Simulation summary

Calculations on Ca2YCu9 [P6_3/mmc] with DFT-r2SCAN yield an unscreened intraband plasma energy of 3.69 eV, a minimum Drude plasma frequency over polarization directions of 3.47 eV, a lowest plasmon energy of 8.92 eV, a LSPR quality factor −ε′/ε″ (λ = 633 nm) of 0.94, an opaque-surface solar absorptance α_sol of 28 % and a visible light transmittance of a 10 nm film of 39 %.
Calculations on Zr4Ta3 [P6/mmm] with DFT-r2SCAN yield an unscreened intraband plasma energy of 3.61 eV, a minimum Drude plasma frequency over polarization directions of 3.30 eV, a lowest plasmon energy of 18.58 eV, a LSPR quality factor −ε′/ε″ (λ = 633 nm) of 0.13, an opaque-surface solar absorptance α_sol of 35 % and a visible light transmittance of a 10 nm film of 19 %.
Calculations on Sr2ScNi3As4 [P-4m2] with DFT-r2SCAN yield an unscreened intraband plasma energy of 2.73 eV, a minimum Drude plasma frequency over polarization directions of 1.09 eV, a lowest plasmon energy of 15.20 eV, an opaque-surface solar absorptance α_sol of 56 %, a visible light transmittance of a 10 nm film of 42 % and a width of the hyperbolic frequency range of 0.00 eV.
Calculations on MgSb2 [Immm] with r2SCAN+rVV10 yield an unscreened intraband plasma energy of 5.45 eV, a minimum Drude plasma frequency over polarization directions of 4.93 eV, a lowest plasmon energy of 15.22 eV, a LSPR quality factor −ε′/ε″ (λ = 633 nm) of 0.26, an opaque-surface solar absorptance α_sol of 33 % and a visible light transmittance of a 10 nm film of 16 %.